{"formula": "CuF8Nb", "sg": "P-1", "xc": "r2SCAN+rVV10", "shear modulus μ [GPa]": 19, "Young's modulus of elasticity [GPa]": 45}
{"formula": "TiGe3O8", "sg": "P21/c", "xc": "DFT (r2SCAN)", "B_0 [GPa]": 247}
{"formula": "Cu2HgS3SeSi", "sg": "Cm", "xc": "DFT (r2SCAN)", "shear modulus μ [GPa]": 29, "Young's modulus of elasticity [GPa]": 77}
{"formula": "C12HgN11O12Rb11S", "sg": "P1", "xc": "r2SCANh", "enthalpy of formation [eV per atom]": -0.99}
{"formula": "Ni3GeB", "sg": "Im-3", "xc": "DFT (r2SCAN)", "net magnetization [μB per atom]": 0.00}
{"formula": "(10-1) AgCl32Cs15I16Pd8 surface", "sg": "Cm", "xc": "DFT (r2SCAN)", "specific surface energy [J/m^2]": 0.11}
{"formula": "(110) La2Ru2Tm3 surface", "sg": "C2/c", "xc": "DFT (r2SCAN)", "workfunction [eV]": 2.59}
{"formula": "SnS (tin(II) sulfide)", "sg": "P213", "xc": "DFT (r2SCAN)", "mass per unit volume [g cm⁻³]": 4.54, "formation energy with respect to competing phases [meV per atom]": 38, "cohesive energy per atom [eV per atom]": 3.56, "measured": "SnS (Pnma): density 5.27 g/cm³, cohesive energy 682 kJ/mol (heats of formation)"}
{"formula": "Cu2Mo3Se4", "sg": "P-1", "xc": "DFT (r2SCAN)", "B_0 [GPa]": 52}
{"formula": "Tl3SbS3", "sg": "R3m", "xc": "r2SCAN+rVV10", "mass per unit volume [g cm⁻³]": 7.13, "cohesive energy per atom [eV per atom]": 3.15}
{"formula": "Zr(TeO3)2", "sg": "P21/c", "xc": "DFT (r2SCAN)", "cell volume per atom [Å³ per atom]": 15.4}
{"formula": "O7PbV2", "sg": "P-31c", "xc": "hybrid DFT (HSE06)", "calculated energy band gap [eV]": 3.68}